Simulation summary

Task: estimate the r²SCAN+rVV10 result for the reaction Ga(CH3)2* + H* → GaCH3* + CH4(g) (elimination from an adsorbed fragment; the group's CH3 leaves with the other site's H, and its Ga atom bonds to that site) at two bonded surface atoms (Si-Ga(CH3)2 and Si-H) on Si(110) slab with the remaining surface sites capped by H atoms (calculated in a cell of 1.25 square nanometers).
Answer: zero-point correction to the activation barrier -0.07 eV and zero-point correction to the reaction energy (to the separated products) 0.02 eV